Relaxed structures from a DFT study of Se on As's site at the As core of the Lomer edge dislocation in GaAs (F-43m)

They can include metastable forms and reference structures, such as a clean host or a free molecule. Learned potentials proposed many of the starting structures, and made any amorphous part.

The defect in the dipole's cell (As279Ga280Se, charge +1), relaxed in r2SCAN:
560
Lattice="19.9079 -20.1493 -2.0116 19.9108 20.1493 1.9971 0 0 16.0337" pbc="T T T"
Ga 19.949 -18.009 -0.008
As 22.044 -16.569 -0.007
As 18.071 -16.517 -0.007
Ga 20.439 -12.271 -0.01
Ga 24.446 -12.294 -0.01
Ga 16.538 -12.145 -0.008
Ga 12.627 -11.98 -0.006
As 26.516 -10.887 -0.008
As 18.541 -10.758 0.007
As 22.449 -10.824 0.009
As 10.614 -10.673 -0.004
As 14.637 -10.677 -0.005
Ga 8.63 -6.675 -0.003
Ga 12.591 -6.675 -0.004
Ga 16.483 -6.565 0.009
Ga 24.388 -6.47 0.003
Ga 28.473 -6.38 -0.009
Ga 32.584 -6.381 -0.012
As 10.612 -5.361 -0.004
As 6.726 -5.223 -0.004
As 14.496 -5.222 -0.004
As 18.332 -5.027 -0.01
As 22.331 -5.021 -0.017
As 26.359 -4.974 -0.011
As 34.693 -4.977 -0.012
As 30.526 -4.856 -0.011
Ga 9.397 -1.238 -0.005
Ga 11.831 -1.237 -0.004
Ga 5.553 -0.824 -0.002
Ga 15.675 -0.816 -0.005
Ga 1.54 -0.746 -0.001
Ga 19.688 -0.731 -0.003
Ga 23.726 -0.692 -0.008
Ga 37.322 -0.702 -0.014
Ga 27.817 -0.619 -0.01
Ga 33.229 -0.623 -0.012
Ga 20.358 -6.406 0.083
As 19.553 -19.407 1.997
Ga 18.288 -15.102 1.996
Ga 22.26 -15.147 1.996
As 20.328 -13.678 2
As 24.347 -13.739 1.997
As 16.478 -13.519 1.997
Ga 18.516 -9.358 2.009
Ga 22.469 -9.363 2.006
Ga 26.511 -9.397 1.997
Ga 10.61 -9.332 2.001
Ga 14.616 -9.335 2.002
As 8.604 -8.016 2.001
As 12.619 -8.016 2
As 16.569 -7.933 2.006
As 20.469 -7.912 2.006
As 24.472 -7.929 2.001
As 28.516 -7.876 1.995
Ga 10.613 -4.029 2
Ga 6.843 -3.863 2.001
Ga 14.382 -3.861 2.002
Ga 18.156 -3.612 2.009
Ga 22.126 -3.587 2.003
Ga 26.222 -3.518 1.996
Ga 34.83 -3.522 1.992
Ga 30.527 -3.362 1.993
As 8.79 -2.511 2
As 12.437 -2.511 2
As 5.119 -2.214 2.002
As 16.105 -2.212 1.998
As 20.047 -2.143 1.997
As 24.058 -2.117 1.993
As 36.991 -2.12 1.99
As 28.223 -2.023 1.993
As 32.826 -2.026 1.992
Ga 8.185 1.908 2.002
Ga 13.051 1.911 1.999
Ga 4.055 2.094 2.004
Ga 17.179 2.102 1.998
Ga 21.191 2.151 1.997
Ga 25.127 2.207 1.996
Ga 35.919 2.201 1.99
Ga 28.792 2.681 1.993
Ga 32.258 2.68 1.992
As 10.619 3.105 2
As 6.241 3.465 2.002
As 14.993 3.468 1.999
As 19.097 3.586 1.997
As 23.068 3.639 1.996
As 26.769 3.932 1.994
As 34.282 3.931 1.992
As 30.525 4.277 1.993
Ga 8.609 7.712 2.001
Ga 12.638 7.716 2
Ga 16.712 7.865 1.998
Ga 20.703 7.9 1.997
Ga 24.596 8.008 1.995
Ga 28.509 8.17 1.994
As 10.62 9.241 2.001
As 14.632 9.264 1.999
As 18.689 9.336 1.998
As 22.61 9.396 1.995
As 26.503 9.471 1.995
Ga 24.643 13.585 1.995
Ga 16.766 13.679 1.999
Ga 20.774 13.672 1.997
As 18.823 15.121 1.997
As 22.786 15.111 1.996
Ga 19.949 -18.006 4.001
As 22.044 -16.567 4.001
As 18.072 -16.514 4.001
Ga 20.44 -12.251 4.001
Ga 24.437 -12.285 4
Ga 16.539 -12.143 4.003
Ga 12.625 -11.98 4.004
As 26.515 -10.886 4
As 18.53 -10.757 4.005
As 22.454 -10.814 4.002
As 10.612 -10.674 4.004
As 14.634 -10.68 4.004
Ga 8.63 -6.675 4.005
Ga 12.592 -6.674 4.004
Ga 16.49 -6.559 4.008
Ga 20.365 -6.463 4.008
Ga 24.383 -6.463 4.004
Ga 28.473 -6.378 3.999
Ga 32.585 -6.38 3.997
As 10.611 -5.36 4.004
As 6.725 -5.223 4.005
As 14.498 -5.223 4.005
As 18.35 -5.035 4.004
As 22.319 -5.025 4.001
As 26.36 -4.973 3.999
As 34.694 -4.977 3.996
As 30.527 -4.855 3.997
Ga 9.396 -1.238 4.004
Ga 11.83 -1.236 4.004
Ga 5.552 -0.824 4.007
Ga 15.675 -0.817 4.003
Ga 1.54 -0.745 4.008
Ga 19.689 -0.735 4.003
Ga 23.725 -0.696 4
Ga 37.322 -0.701 3.995
Ga 27.818 -0.62 3.998
Ga 33.23 -0.623 3.996
As 7.749 0.53 4.006
As 13.48 0.53 4.003
As 3.676 0.693 4.008
As 17.553 0.697 4.001
As 21.586 0.747 4
As 25.621 0.816 3.999
As 35.428 0.815 3.995
As 29.282 1.343 3.997
As 31.769 1.343 3.996
Ga 10.622 4.63 4.004
Ga 6.407 4.907 4.006
Ga 14.833 4.91 4.003
Ga 18.885 5.01 4.002
Ga 22.85 5.055 4.001
Ga 26.678 5.305 3.998
Ga 34.37 5.305 3.994
Ga 30.525 5.577 3.996
As 8.585 6.211 4.006
As 12.653 6.212 4.004
As 16.796 6.412 4.002
As 20.814 6.477 4.001
As 24.665 6.631 3.999
As 28.515 6.836 3.998
As 32.535 6.837 3.996
Ga 10.623 10.745 4.005
Ga 14.645 10.754 4.004
Ga 18.689 10.782 4.002
Ga 22.611 10.789 4
Ga 26.513 10.816 3.999
As 16.679 12.219 4.003
As 20.671 12.249 4.001
As 24.563 12.217 3.999
As 12.632 12.272 4.004
Ga 22.981 16.523 4
Ga 19.012 16.551 4.002
As 21.093 18 4.001
As 19.553 -19.406 6.005
Ga 18.29 -15.098 6.005
Ga 22.259 -15.144 6.004
As 20.329 -13.674 6.004
As 24.348 -13.738 6.003
As 16.475 -13.521 6.006
Ga 18.525 -9.358 6.005
Ga 22.458 -9.363 6.003
Ga 26.507 -9.393 6.002
Ga 10.61 -9.332 6.008
Ga 14.619 -9.333 6.006
As 8.603 -8.016 6.009
As 12.619 -8.017 6.007
As 16.573 -7.934 6.006
As 20.469 -7.901 6.004
As 24.467 -7.929 6.003
As 28.515 -7.876 6.002
Ga 10.612 -4.028 6.008
Ga 6.843 -3.863 6.009
Ga 14.381 -3.86 6.008
Ga 18.156 -3.615 6.005
Ga 22.128 -3.588 6.004
Ga 26.223 -3.516 6.002
Ga 34.83 -3.522 6
Ga 30.527 -3.361 6.001
As 8.789 -2.51 6.008
As 12.436 -2.511 6.009
As 5.119 -2.214 6.011
As 16.106 -2.212 6.006
As 20.047 -2.144 6.005
As 24.059 -2.116 6.004
As 36.991 -2.119 5.999
As 28.224 -2.022 6.002
As 32.827 -2.025 6.001
Ga 8.184 1.909 6.01
Ga 13.051 1.911 6.007
Ga 4.054 2.096 6.012
Ga 17.179 2.101 6.005
Ga 21.191 2.149 6.004
Ga 25.127 2.205 6.004
Ga 35.921 2.203 5.998
Ga 28.792 2.681 6.001
Ga 32.258 2.681 6
As 10.618 3.106 6.009
As 6.24 3.467 6.011
As 14.993 3.467 6.007
As 19.097 3.585 6.006
As 23.068 3.637 6.005
As 26.769 3.931 6.002
As 34.282 3.933 5.999
As 30.525 4.277 6.001
Ga 8.607 7.715 6.01
Ga 12.638 7.717 6.008
Ga 16.712 7.865 6.007
Ga 20.703 7.9 6.005
Ga 24.595 8.008 6.003
Ga 28.508 8.17 6.002
As 10.62 9.241 6.009
As 14.632 9.264 6.008
As 18.689 9.336 6.006
As 22.61 9.396 6.004
As 26.502 9.471 6.003
Ga 24.643 13.585 6.003
Ga 16.766 13.679 6.007
Ga 20.774 13.673 6.005
As 18.824 15.121 6.006
As 22.786 15.112 6.005
Ga 19.949 -18.006 8.01
As 22.044 -16.567 8.008
As 18.072 -16.514 8.008
Ga 20.44 -12.252 8.008
Ga 24.438 -12.285 8.006
Ga 16.539 -12.144 8.009
Ga 12.625 -11.98 8.011
As 26.515 -10.886 8.005
As 18.53 -10.758 8.006
As 22.454 -10.814 8.005
As 10.612 -10.674 8.012
As 14.634 -10.68 8.009
Ga 8.63 -6.675 8.013
Ga 12.592 -6.674 8.01
Ga 16.49 -6.559 8.005
Ga 20.365 -6.463 8
Ga 24.382 -6.463 8.002
Ga 28.473 -6.378 8.005
Ga 32.585 -6.38 8.005
As 10.611 -5.361 8.012
As 6.725 -5.223 8.013
As 14.498 -5.223 8.01
As 18.35 -5.035 8.007
As 22.319 -5.025 8.008
As 26.36 -4.973 8.006
As 34.694 -4.977 8.004
As 30.527 -4.855 8.005
Ga 9.396 -1.237 8.013
Ga 11.83 -1.236 8.012
Ga 5.552 -0.823 8.015
Ga 15.675 -0.816 8.008
Ga 1.54 -0.745 8.016
Ga 19.689 -0.735 8.007
Ga 23.725 -0.696 8.008
Ga 37.322 -0.7 8.003
Ga 27.818 -0.619 8.006
Ga 33.23 -0.622 8.005
As 7.748 0.53 8.014
As 13.48 0.53 8.011
As 3.676 0.694 8.016
As 17.553 0.697 8.009
As 21.586 0.747 8.009
As 25.621 0.817 8.009
As 35.428 0.816 8.003
As 29.283 1.344 8.006
As 31.77 1.344 8.005
Ga 10.621 4.631 8.013
Ga 6.406 4.909 8.014
Ga 14.833 4.91 8.011
Ga 18.885 5.01 8.009
Ga 22.85 5.055 8.008
Ga 26.678 5.305 8.006
Ga 34.369 5.304 8.004
Ga 30.523 5.576 8.005
As 8.584 6.211 8.013
As 12.653 6.212 8.012
As 16.796 6.412 8.011
As 20.813 6.477 8.009
As 24.664 6.63 8.007
As 28.514 6.836 8.006
As 32.534 6.835 8.004
Ga 10.622 10.746 8.013
Ga 14.645 10.754 8.012
Ga 18.689 10.782 8.011
Ga 22.611 10.789 8.008
Ga 26.513 10.816 8.007
As 16.679 12.219 8.011
As 20.671 12.249 8.009
As 24.563 12.217 8.007
As 12.632 12.273 8.012
Ga 22.981 16.523 8.009
Ga 19.012 16.552 8.01
As 21.093 18 8.009
As 19.553 -19.407 10.013
Ga 18.288 -15.102 10.013
Ga 22.26 -15.147 10.013
As 20.328 -13.678 10.009
As 24.347 -13.739 10.01
As 16.478 -13.519 10.015
Ga 18.515 -9.359 10.002
Ga 22.47 -9.364 10.001
Ga 26.512 -9.398 10.008
Ga 10.61 -9.332 10.016
Ga 14.616 -9.336 10.011
As 8.603 -8.016 10.017
As 12.618 -8.016 10.014
As 16.569 -7.934 10.007
As 20.469 -7.914 10.002
As 24.473 -7.929 10.005
As 28.516 -7.876 10.009
Ga 10.613 -4.029 10.016
Ga 6.843 -3.863 10.018
Ga 14.381 -3.861 10.013
Ga 18.155 -3.612 10.001
Ga 22.127 -3.587 10.005
Ga 26.222 -3.518 10.009
Ga 34.83 -3.522 10.009
Ga 30.527 -3.362 10.009
As 8.79 -2.511 10.017
As 12.437 -2.511 10.017
As 5.119 -2.214 10.019
As 16.105 -2.212 10.014
As 20.047 -2.144 10.014
As 24.058 -2.117 10.014
As 36.991 -2.119 10.007
As 28.223 -2.023 10.011
As 32.826 -2.025 10.009
Ga 8.184 1.909 10.019
Ga 13.05 1.912 10.015
Ga 4.054 2.096 10.02
Ga 17.179 2.103 10.012
Ga 21.191 2.151 10.012
Ga 25.128 2.208 10.012
Ga 35.921 2.203 10.007
Ga 28.792 2.682 10.01
Ga 32.259 2.681 10.01
As 10.618 3.106 10.017
As 6.24 3.467 10.018
As 14.993 3.468 10.015
As 19.097 3.586 10.014
As 23.068 3.639 10.013
As 26.77 3.932 10.011
As 34.282 3.933 10.009
As 30.525 4.278 10.01
Ga 8.607 7.715 10.017
Ga 12.638 7.717 10.016
Ga 16.712 7.865 10.015
Ga 20.703 7.9 10.013
Ga 24.595 8.008 10.011
Ga 28.508 8.17 10.01
As 10.62 9.241 10.017
As 14.632 9.264 10.016
As 18.689 9.336 10.015
As 22.61 9.396 10.012
As 26.502 9.471 10.011
Ga 24.643 13.585 10.011
Ga 16.766 13.679 10.015
Ga 20.774 13.673 10.014
As 18.824 15.121 10.014
As 22.786 15.111 10.013
Ga 20.358 -6.406 11.922
Ga 19.949 -18.009 12.018
As 22.044 -16.57 12.016
As 18.071 -16.517 12.016
Ga 20.439 -12.272 12.019
Ga 24.446 -12.294 12.016
Ga 16.537 -12.146 12.021
Ga 12.627 -11.98 12.02
As 26.516 -10.887 12.013
As 18.541 -10.759 12.004
As 22.449 -10.825 11.997
As 10.614 -10.673 12.021
As 14.637 -10.677 12.018
Ga 8.63 -6.675 12.022
Ga 12.591 -6.675 12.018
Ga 16.482 -6.565 12.004
Ga 24.389 -6.471 12.003
Ga 28.473 -6.38 12.013
Ga 32.584 -6.381 12.013
As 10.612 -5.361 12.021
As 6.726 -5.223 12.022
As 14.496 -5.222 12.019
As 18.332 -5.027 12.02
As 22.331 -5.021 12.026
As 26.359 -4.974 12.015
As 34.693 -4.977 12.013
As 30.526 -4.856 12.014
Ga 9.396 -1.238 12.021
Ga 11.831 -1.236 12.021
Ga 5.553 -0.824 12.023
Ga 15.674 -0.815 12.017
Ga 1.54 -0.745 12.024
Ga 19.688 -0.731 12.014
Ga 23.726 -0.692 12.016
Ga 37.322 -0.701 12.011
Ga 27.817 -0.619 12.015
Ga 33.229 -0.623 12.013
As 7.749 0.529 12.023
As 13.48 0.53 12.019
As 3.676 0.693 12.024
As 17.552 0.698 12.017
As 21.586 0.749 12.017
As 25.622 0.818 12.017
As 35.427 0.815 12.01
As 29.282 1.344 12.015
As 31.769 1.343 12.013
Ga 10.622 4.63 12.021
Ga 6.407 4.907 12.023
Ga 14.833 4.91 12.019
Ga 18.885 5.01 12.018
Ga 22.85 5.055 12.017
Ga 26.679 5.306 12.015
Ga 34.37 5.305 12.014
Ga 30.525 5.577 12.014
As 8.585 6.211 12.021
As 12.653 6.212 12.02
As 16.796 6.412 12.019
As 20.814 6.477 12.018
As 24.665 6.631 12.016
As 28.516 6.837 12.015
As 32.535 6.837 12.013
Ga 10.623 10.745 12.021
Ga 14.645 10.754 12.02
Ga 18.689 10.782 12.019
Ga 22.611 10.789 12.016
Ga 26.513 10.816 12.015
As 16.679 12.219 12.02
As 20.671 12.249 12.018
As 24.563 12.217 12.016
As 12.632 12.272 12.02
Ga 22.981 16.523 12.017
Ga 19.012 16.552 12.019
As 21.093 18 12.017
As 19.553 -19.407 14.022
Ga 22.262 -15.152 14.021
Ga 18.285 -15.107 14.022
As 20.328 -13.686 14.021
As 24.348 -13.742 14.02
As 16.476 -13.522 14.023
Ga 18.456 -9.413 14.022
Ga 22.546 -9.444 14.02
Ga 26.512 -9.405 14.019
Ga 10.614 -9.332 14.025
Ga 14.623 -9.337 14.023
As 8.607 -8.016 14.026
As 12.625 -8.014 14.024
As 16.575 -7.916 14.023
Se 20.474 -7.898 14.02
As 24.469 -7.919 14.019
As 28.511 -7.877 14.019
Ga 10.613 -4.029 14.025
Ga 6.843 -3.863 14.026
Ga 14.381 -3.862 14.024
Ga 18.157 -3.602 14.022
Ga 22.123 -3.574 14.021
Ga 26.222 -3.517 14.019
Ga 34.83 -3.522 14.017
Ga 30.526 -3.363 14.018
As 8.79 -2.511 14.025
As 12.437 -2.511 14.025
As 5.12 -2.214 14.028
As 16.103 -2.211 14.023
As 20.047 -2.136 14.022
As 24.06 -2.113 14.021
As 36.991 -2.12 14.015
As 28.222 -2.023 14.019
As 32.826 -2.026 14.017
Ga 8.185 1.907 14.027
Ga 13.051 1.911 14.023
Ga 4.055 2.094 14.028
Ga 17.179 2.103 14.022
Ga 21.191 2.151 14.021
Ga 25.127 2.208 14.021
Ga 35.919 2.201 14.015
Ga 28.792 2.681 14.018
Ga 32.258 2.68 14.018
As 10.619 3.105 14.025
As 6.241 3.465 14.027
As 14.993 3.468 14.024
As 19.097 3.586 14.022
As 23.068 3.639 14.021
As 26.77 3.932 14.019
As 34.282 3.931 14.017
As 30.525 4.277 14.018
Ga 8.609 7.712 14.026
Ga 12.638 7.716 14.025
Ga 16.712 7.865 14.023
Ga 20.703 7.9 14.022
Ga 24.596 8.008 14.02
Ga 28.509 8.17 14.019
As 10.62 9.241 14.025
As 14.632 9.264 14.024
As 18.689 9.336 14.023
As 22.61 9.396 14.02
As 26.503 9.471 14.02
Ga 24.643 13.585 14.02
Ga 16.765 13.679 14.024
Ga 20.774 13.672 14.022
As 18.823 15.121 14.023
As 22.786 15.111 14.021
As 7.749 0.529 16.031
As 13.48 0.53 16.028
As 3.676 0.693 16.033
As 17.552 0.698 16.026
As 21.586 0.749 16.026
As 25.622 0.818 16.025
As 35.427 0.814 16.019
As 29.282 1.344 16.023
As 31.769 1.343 16.021
Ga 10.623 4.629 16.03
Ga 6.409 4.904 16.031
Ga 14.834 4.91 16.028
Ga 18.885 5.01 16.027
Ga 22.85 5.055 16.026
Ga 26.678 5.306 16.024
Ga 34.368 5.303 16.021
Ga 30.524 5.577 16.022
As 8.585 6.21 16.03
As 12.654 6.212 16.029
As 16.796 6.412 16.028
As 20.814 6.477 16.026
As 24.665 6.631 16.024
As 28.515 6.837 16.023
As 32.535 6.836 16.021
Ga 10.621 10.743 16.03
Ga 14.644 10.753 16.029
Ga 18.689 10.782 16.027
Ga 22.612 10.789 16.025
Ga 26.515 10.816 16.024
As 16.678 12.219 16.028
As 20.671 12.249 16.026
As 24.564 12.217 16.024
As 12.63 12.272 16.029
Ga 22.981 16.523 16.026
Ga 19.012 16.551 16.027
As 21.093 18 16.026
